DFT results

| compound | space group | theory | remark | formation energy [eV/atom] | measured |
|---|---|---|---|---|---|
| RhPt2Zn | R-3m | HSE06 | doubtful: it includes the strain energy of another functional's geometry | -0.31 | - |
| Ba2Zn4Si3GeO14 | Pm | PBEsol | - | -2.37 | - |
| pyrite-type cadmium peroxide | - | PBEsol | - | -0.60 | - |
| CoNiCu3Al5 | P4mm | HSE06 | doubtful: it includes the strain energy of another functional's geometry | -0.40 | - |
| Hf6N5 | C2/m | PBEsol | - | -1.74 | - |
| CaY2O4 | Cmcm | LDA | doubtful: it includes the strain energy of another functional's geometry | -3.70 | - |
| Ag2ClI | I-42d | PET-OMAD-S (machine-learned potential) | - | -0.35 | - |
| Ta2Re3W2 | Cm | vdW-DF-cx | doubtful: it includes the strain energy of another functional's geometry | -0.12 | - |
| TlIn7Te4 | Cm | LDA | doubtful: it includes the strain energy of another functional's geometry | -0.19 | - |
| Na5HF4 | C2/m | SevenNet-0+D3(BJ) (machine-learned potential) | - | -2.27 | - |
| GaP | P42/mnm | PBEsol+D3 | doubtful: it includes the strain energy of another functional's geometry | -0.29 | GaP (sphalerite, F-43m): formation enthalpy = -24.9 kcal/mol (298 K, from cell with black phosphorus, emf) |
| CaPtO3 | P6322 | optB88-vdW | doubtful: it includes the strain energy of another functional's geometry | -1.79 | - |